{"formula": "RuCoNiAl3", "sg": "P4mm", "case": "+2% biaxial strain in the (110) plane, other dimensions held", "xc": "HSE03", "density of electronic states g(E) within roughly 0.2 eV on either side of the Fermi level [states/eV per atom]": 0.224, "strain energy [meV atom⁻¹]": 13.56, "direction-averaged in-plane stress σ_ip (positive for tension) [GPa]": 8.501}
{"formula": "Ba₂AgCuAs₂", "sg": "P6̄m2", "xc": "SevenNet-0 (machine-learned potential)", "bulk modulus B [GPa]": 43}
{"formula": "Sr₂BeN₂", "sg": "I4/mmm", "xc": "r2SCAN", "remark": "without LO-TO splitting", "highest Γ-point phonon frequency [1/cm]": 1210}
{"formula": "ZrAuIn", "sg": "P6̄m2", "xc": "HSE06", "bulk modulus B [GPa]": 122}
{"formula": "Ga₅AgS₈", "sg": "F4̄3m", "case": "cell parameters taken from Sc₅AgS₈", "xc": "optB86b-vdW", "density of electronic states g(E) within roughly 0.4 eV on either side of the Fermi level [states/eV per atom]": 0.304}
{"formula": "ZrInSe", "sg": "P4/nmm", "xc": "r2SCAN", "density of electronic states g(E) within roughly 0.2 eV on either side of the Fermi level [states/eV per atom]": 0.452, "unscreened plasma energy averaged over polarisation directions [eV]": 4.261, "basal-plane Drude plasma energy ħω_p [eV]": 5.138, "ħω_p,c [eV]": 1.290, "ρ × λ (directional average) [10⁻¹⁶ Ω m²]": 18.90, "resistivity–mean free path product in the basal plane [10⁻¹⁶ Ω m²]": 13.39}
{"formula": "L21 MnFe₂Si", "case": "+1.6% biaxial strain in (110), no Poisson relaxation", "xc": "LDA", "calculated E_gap [eV]": 0.00}
{"formula": "Ca₈N₄Se", "sg": "F4̄3m", "xc": "PBEsol+D3(BJ)", "remark": "doubtful: it includes the strain energy of another functional's geometry", "formation energy from the elements [eV/atom]": -1.05}
{"formula": "CsK₂Rb₂F₅", "sg": "C2/m", "xc": "PET-MAD-S 1.6+D3(BJ) (machine-learned potential)", "mean atomic volume [Å³/atom]": 21.4}
{"formula": "YTi₂N₃", "sg": "P3̄m1", "xc": "MACE-MPA-0 (machine-learned potential)", "bulk modulus B [GPa]": 236}
{"formula": "Cs2CoS2F", "sg": "P-3m1", "case": "+2.25% uniaxial strain along [0001]", "xc": "PBEsol", "mean atomic volume [Å³/atom]": 21.4}
{"formula": "ScSn₂NbO₆", "sg": "Amm2", "xc": "PBEsol", "bulk modulus B [GPa]": 101}